DFT results

α-cristobalite SiO2(101) with 4.9 OCH3 per nm², C atom (in C6H6N; bonded to H and 2 C; one of 5 alike) of reacted aniline (split into C7H9N (with CH3 from the slab, with no bond to the surface) and H (on O)), coverage 0.61 per nm² by r2SCAN+rVV10 (remark: other products may be lower) → internuclear distance of the carbon-hydrogen bond 1.08 Å, min. C-C bond distance 1.39 Å, longest C-C bond distance 1.40 Å, height relative to the topmost heavy atom of the surface before adsorption 2.9 Å